Simulation summary

According to HSEsol, a sheet of HfSnS4 (P2/m) (1 layer) has a CBM depth below vacuum of 6.14 eV.
According to r2SCAN+rVV10, a neutral missing W atom (next to 2 S and 4 Se) in NbWSSe3 (Pmm2, #25) (periodic cell with 24 atoms) has a mean outward displacement of first-shell atoms from the defect site of 0.065 angstrom and a maximum change in position of a host atom of 0.226 angstrom.
At the PBEsol level, GaScAl2O6 (R3, #146) shows a computed Eg of 4.37 eV.
At the PBEsol level, ScNbC2 (R-3m, #166) shows a frequency of the lowest Γ-point optical mode (negative values denote imaginary frequencies) of 208.3 cm⁻¹.
At the r2SCAN level, PdNiGeSi (Pm) shows an average DOS within approximately ±0.4 eV of the Fermi level of 0.272 states/eV per atom.
At the r2SCAN level, Se at the Te position (site 1 of 2) in CsTe2O6 (R-3m, #166) (1-in-8 replacement) shows a unit cell dimension a of 7.339 angstrom, a unit-cell parameter c of 17.88 angstrom, an average nearest-neighbor distance at the 6-coordinate dopant site of 2.021 angstrom and a relative change in volume per atom of -2.483 %.
At the r2SCAN+SOC level, a thin (11-20)-oriented layer of ThHg2 (about 7 Å thick, with indium in place of the outermost mercury) shows an average DOS within approximately ±0.2 eV of the Fermi level of 0.941 states/eV per atom.
At the r2SCAN level, the (11-20) surface of akimotoite (MgSiO3) (R-3, #148) (film 4.7 angstroms in thickness) shows an ionization potential of 6.95 eV.